Calculated properties

a-In-Ga-O (cation ratio In:Ga = 1:1), metal with a share of the trapped electrons at an O vacancy (charge 0) | LAK on r2SCAN geometries (remark: such values missed their lab check, which had only other elements; a learned potential made the glass; some sites may ionize in a larger cell; some sites aren't minima in HSE06; some sites include a lasting rearrangement of the glass) | size of the quadrupole coupling C_Q of ¹¹⁵In (mean over 17 sites where that is In): 295 MHz | size of the quadrupole coupling C_Q of ¹¹⁵In (lowest of 17 sites where that is In): 166 MHz | size of the quadrupole coupling C_Q of ¹¹⁵In (highest of 17 sites where that is In): 422 MHz | scatter (1σ) of the size of the quadrupole coupling C_Q of ¹¹⁵In (over 17 sites where that is In): 67 MHz | size of the quadrupole coupling C_Q of ¹¹⁵In (mean over the 12 sites where it's bonded to 4 O): 293 MHz | size of the quadrupole coupling C_Q of ¹¹⁵In (mean over the 3 sites where it's bonded to 5 O): 276 MHz